crystal	space group	system	method	remark	result
NbSi6Ti5	Immm	substitutional arsenic on the silicon site (site 1 of 3), 1 in 12	SOGGA	doubtful: it includes the strain energy of another functional's geometry	substitution energy 0.30 eV
GaAl4PAs4	Cm	Te substituting for As (site 4 of 4), 1 in 16	r2SCAN	-	lattice constant a 20.77 Å; lattice constant b 4.010 Å; lattice constant c 5.643 Å; mean distance from the doped site to its 4 nearest neighbours 2.690 Å; change in volume per atom 1.099 %
HfN4TaTi2	P3m1	-	MS1	doubtful: it includes the strain energy of another functional's geometry	formation energy -1.50 eV per atom
Mg2ZnO3	Ama2	(010) surface, 11.9 Å film	HSE06	-	surface energy 0.85 J/m²
PdScSi (11-20) surface	P-6m2	10.6 Å film	r²SCAN-L	doubtful: the cells may differ in a second way, such as a distortion that only some of them made, so their differences needn't come from the stated change	density of states within about 0.2 eV of the Fermi level 0.463 states/eV per atom
Ti4Ni2O	Fd-3m	Sn substituting for Ti (16-fold site), 1 in 16	HSE06	-	density of states within about 0.4 eV of the Fermi level 0.305 states/eV per atom; spin polarisation near the Fermi level 23.10 %; net spin moment of the cell 12.76 μB; largest spin moment on one atom 0.620 μB
CaNbRh2 (110) surface	P4/mmm	4.4 Å film	r²SCAN+D3(BJ)	-	work function 3.51 eV
Fe2Si (10-10) surface	P-62m	5.6 Å film	PBEsol	-	surface energy 2.64 J/m²